ordered NaBr0.5Cl0.5(110) slab (#123), slab thickness = 14.4 Å / GGA-PBEsol / ionization potential (IP) 6.54 eV